Calculated properties

Formula	System	Theory	Remark	Result
gallium zinc oxide (amorphous, 1 Ga per 5 Zn)	Zn atom (bonded to 3 O at 1.85 to 1.91 Å), defect-free, quenched sample 1	r2SCAN	such values missed their lab check; a learned potential made the glass	⁶⁷Zn quadrupole coupling C_Q (eQV_zz/h) 55.2 MHz; EFG tensor asymmetry 0.32
amorphous indium gallium zinc oxide with an atomic ratio of In:Ga:Zn = 4:2:3	Zn atom (neighbours O at 1.94, 1.96, 1.97 and 1.99 Å; nearest metal In at 3.07 Å; 2.01 Å from the defect) at an O vacancy (charge +2; the missing O was bonded to 1 Ga and 2 Zn; nearest metals Zn at 2.0 Å, Ga at 2.1 Å, Zn at 2.3 Å, In at 3.5 Å and Ga at 3.6 Å)	HSE06 on r2SCAN geometries	such values missed their lab check; a learned potential made the glass	⁶⁷Zn quadrupole coupling C_Q (eQV_zz/h) 17.7 MHz; EFG tensor asymmetry 0.42
a-InGaZnO4	Zn atom (bonded to 3 O; to 4 O without the defect; 2.38 Å from the defect) at interstitial H (charge -1; as a hydroxyl; nearest metals Zn at 2.4 Å, Ga at 2.4 Å, Zn at 2.5 Å, In at 2.7 Å and In at 2.8 Å)	HSE06 on r2SCAN geometries	such values missed their lab check; a learned potential made the glass; metals trap two of the electrons, and in HSE06 such forms are almost never as stable as charge +1	⁶⁷Zn quadrupole coupling C_Q (eQV_zz/h) 48.7 MHz
amorphous indium gallium zinc oxide with an atomic ratio of In:Ga:Zn = 3:1:1	Zn atom (bonded to 4 O at 1.88 to 2.07 Å), defect-free, quenched sample 2	r2SCAN with semicore states	such values missed their lab check; a learned potential made the glass	⁶⁷Zn quadrupole coupling C_Q (eQV_zz/h) 23.1 MHz
amorphous In-Ga-Zn oxide (In:Ga:Zn = 2:1:2)	Zn atom (bonded to 4 O; 3.98 Å from the defect) at an O vacancy holding one H (charge +1; as H on metal; the missing O was bonded to 1 In, 1 Ga and 1 Zn; nearest metals Ga at 1.6 Å, Zn at 2.0 Å, In at 2.4 Å, Zn at 3.5 Å and Zn at 3.7 Å)	LAK on r2SCAN geometries	such values missed their lab check; a learned potential made the glass	⁶⁷Zn quadrupole coupling C_Q (eQV_zz/h) -22.3 MHz
amorphous indium gallium zinc oxide with an atomic ratio of In:Ga:Zn = 3:1:2	Zn atom (bonded to 5 O; 3.13 Å from the defect) at interstitial H (charge -1; as a hydroxyl; nearest metals Ga at 2.3 Å, In at 2.7 Å, In at 2.7 Å, Zn at 3.1 Å and In at 3.2 Å)	LAK on r2SCAN geometries	such values missed their lab check; a learned potential made the glass; metals trap two of the electrons, and in HSE06 such forms are almost never as stable as charge +1; includes a lasting rearrangement of the glass	⁶⁷Zn quadrupole coupling C_Q (eQV_zz/h) 13.6 MHz
amorphous In-Ga-Zn oxide (In:Ga:Zn = 5:1:6)	Zn atom (bonded to 4 O; 2.39 Å from the defect) at interstitial H (charge -1; as a hydroxyl; nearest metals Zn at 2.4 Å, Ga at 2.5 Å, Zn at 2.6 Å, In at 2.8 Å and In at 3.0 Å)	LAK on r2SCAN geometries	such values missed their lab check; a learned potential made the glass; it may ionize in a larger cell; metals trap two of the electrons, and in HSE06 such forms are almost never as stable as charge +1	⁶⁷Zn quadrupole coupling C_Q (eQV_zz/h) 31.3 MHz
amorphous In-Ga-Zn oxide (In:Ga:Zn = 1:2:1)	Zn atom (bonded to 4 O; 3.86 Å from the defect) at an O vacancy holding one H (charge +1; as H on metal; the missing O was bonded to 3 Ga; nearest metals Ga at 1.9 Å, Ga at 2.3 Å, Ga at 2.3 Å, Zn at 2.5 Å and Ga at 3.4 Å)	HSE06 on r2SCAN geometries	such values missed their lab check; a learned potential made the glass	⁶⁷Zn quadrupole coupling C_Q (eQV_zz/h) 26.9 MHz
indium zinc oxide (amorphous, 1 In per 5 Zn)	Zn atom (bonded to 4 O at 1.92 to 1.98 Å), defect-free, quenched sample 1	r2SCAN with semicore states	such values missed their lab check; a learned potential made the glass	⁶⁷Zn quadrupole coupling C_Q (eQV_zz/h) 18.2 MHz
amorphous indium gallium zinc oxide with an atomic ratio of In:Ga:Zn = 2:1:1	Zn atom (bonded to 3 O; 3.99 Å from the defect) at interstitial H (charge +1; as a hydroxyl; nearest metals Zn at 2.4 Å, Ga at 2.5 Å, In at 2.7 Å, Zn at 2.8 Å and Ga at 3.1 Å)	HSE06 on r2SCAN geometries	such values missed their lab check; a learned potential made the glass	⁶⁷Zn quadrupole coupling C_Q (eQV_zz/h) 53.4 MHz
amorphous Ga-Zn oxide (Ga:Zn = 1:1)	Zn atom (bonded to 4 O; 3.54 Å from the defect) at an O vacancy holding two H (charge +2; as one H on metal and a hydroxyl; the missing O was bonded to 2 Ga and 1 Zn; nearest metals Ga at 1.7 Å, Ga at 2.1 Å, Zn at 2.2 Å, Zn at 3.3 Å and Zn at 3.5 Å)	LAK on r2SCAN geometries	such values missed their lab check; a learned potential made the glass	⁶⁷Zn quadrupole coupling C_Q (eQV_zz/h) -27.0 MHz
amorphous In-Ga-Zn oxide (In:Ga:Zn = 1:1:4)	Zn atom (bonded to 4 O; 3.61 Å from the defect) at an O vacancy (charge 0; the missing O was bonded to 1 In, 1 Ga and 2 Zn; nearest metals Ga at 1.6 Å, Zn at 1.7 Å, In at 2.4 Å, Zn at 2.6 Å and Zn at 3.3 Å)	HSE06 on r2SCAN geometries	such values missed their lab check; a learned potential made the glass	⁶⁷Zn quadrupole coupling C_Q (eQV_zz/h) 14.9 MHz
amorphous Ga-Zn oxide (Ga:Zn = 1:2)	Zn atom (bonded to 4 O at 1.92 to 2.08 Å), defect-free, quenched sample 1	LAK on r2SCAN geometries	such values missed their lab check; a learned potential made the glass	⁶⁷Zn quadrupole coupling C_Q (eQV_zz/h) 23.2 MHz
amorphous In-Ga-Zn oxide (In:Ga:Zn = 1:3:6)	Zn atom (bonded to 4 O at 1.94 to 2.11 Å), defect-free, quenched sample 4	r2SCAN with semicore states	such values missed their lab check; a learned potential made the glass	⁶⁷Zn quadrupole coupling C_Q (eQV_zz/h) 22.9 MHz
amorphous indium gallium zinc oxide with an atomic ratio of In:Ga:Zn = 5:1:3	Zn atom (bonded to 4 O; 3.68 Å from the defect) at an O vacancy (charge 0; the missing O was bonded to 2 In, 1 Ga and 1 Zn; nearest metals Ga at 1.8 Å, In at 2.1 Å, In at 2.1 Å, Zn at 2.5 Å and Ga at 3.5 Å)	r2SCAN	such values missed their lab check; a learned potential made the glass; the sign means little, as η is near 1	⁶⁷Zn quadrupole coupling C_Q (eQV_zz/h) 16.6 MHz; EFG tensor asymmetry 0.93
indium zinc oxide (amorphous, 2 In per 1 Zn)	Zn atom (bonded to 4 O at 1.87 to 2.06 Å), defect-free, quenched sample 1	LAK on r2SCAN geometries	such values missed their lab check; a learned potential made the glass	⁶⁷Zn quadrupole coupling C_Q (eQV_zz/h) -26.8 MHz
amorphous Ga-Zn oxide (Ga:Zn = 2:1)	Zn atom (bonded to 4 O; 2.79 Å from the defect) at interstitial H (charge -1; as a hydroxyl; nearest metals Zn at 2.4 Å, Zn at 2.5 Å, Zn at 2.6 Å, Zn at 2.8 Å and Ga at 2.8 Å)	LAK on r2SCAN geometries	such values missed their lab check; a learned potential made the glass; metals trap two of the electrons, and in HSE06 such forms are almost never as stable as charge +1; includes a lasting rearrangement of the glass	⁶⁷Zn quadrupole coupling C_Q (eQV_zz/h) 11.9 MHz
indium zinc oxide (amorphous, 1 In per 3 Zn)	Zn atom (bonded to 4 O at 1.87 to 2.10 Å), defect-free, quenched sample 2	HSE06 on r2SCAN geometries	such values missed their lab check; a learned potential made the glass	⁶⁷Zn quadrupole coupling C_Q (eQV_zz/h) -27.6 MHz
amorphous indium gallium zinc oxide with an atomic ratio of In:Ga:Zn = 4:1:1	Zn atom (bonded to 4 O at 1.95 to 2.05 Å), defect-free, quenched sample 3	r2SCAN	such values missed their lab check; a learned potential made the glass	⁶⁷Zn quadrupole coupling C_Q (eQV_zz/h) 9.8 MHz; EFG tensor asymmetry 0.72
amorphous In-Ga-Zn oxide (In:Ga:Zn = 2:1:3)	Zn atom (with a share of the trapped electrons; neighbours O at 1.94 and 2.10 Å; nearest metal Zn at 2.59 Å; 2.65 Å from the defect) at interstitial H (charge -1; as a hydroxyl; nearest metals Zn at 2.5 Å, Zn at 2.6 Å, In at 2.7 Å, In at 2.9 Å and Zn at 2.9 Å)	r2SCAN	such values missed their lab check; a learned potential made the glass; it may ionize in a larger cell; metals trap two of the electrons, and in HSE06 such forms are almost never as stable as charge +1	⁶⁷Zn quadrupole coupling C_Q (eQV_zz/h) 32.0 MHz; EFG tensor asymmetry 0.68
amorphous indium gallium zinc oxide with an atomic ratio of In:Ga:Zn = 1:4:1	Zn atom (bonded to 4 O; 3.51 Å from the defect) at interstitial H (charge -1; as H on metal; nearest metals Ga at 1.6 Å, Ga at 2.5 Å, In at 2.7 Å, Ga at 2.9 Å and Ga at 3.4 Å)	HSE06 on r2SCAN geometries	such values missed their lab check; a learned potential made the glass; usually not the lowest form at this charge	⁶⁷Zn quadrupole coupling C_Q (eQV_zz/h) -27.2 MHz
indium zinc oxide (amorphous, 1 In per 1 Zn)	Zn atom (bonded to 5 O at 1.99 to 2.38 Å), defect-free, quenched sample 3	r2SCAN	such values missed their lab check; a learned potential made the glass	⁶⁷Zn quadrupole coupling C_Q (eQV_zz/h) -13.3 MHz; EFG tensor asymmetry 0.47
indium zinc oxide (amorphous, 1 In per 2 Zn)	Zn atom (bonded to 4 O at 1.91 to 2.02 Å) (the higher in coupling of 2 such), defect-free, quenched sample 1	LAK on r2SCAN geometries	such values missed their lab check; a learned potential made the glass	⁶⁷Zn quadrupole coupling C_Q (eQV_zz/h) 31.0 MHz
amorphous indium gallium zinc oxide with an atomic ratio of In:Ga:Zn = 1:1:2	Zn atom (bonded to 4 O; 2.51 Å from the defect) at interstitial H (charge -1; as a hydroxyl; nearest metals Zn at 2.4 Å, Zn at 2.5 Å, Zn at 2.6 Å, In at 2.8 Å and Zn at 3.1 Å)	r2SCAN	such values missed their lab check; a learned potential made the glass; it may ionize in a larger cell; metals trap two of the electrons, and in HSE06 such forms are almost never as stable as charge +1	⁶⁷Zn quadrupole coupling C_Q (eQV_zz/h) 30.2 MHz; EFG tensor asymmetry 0.79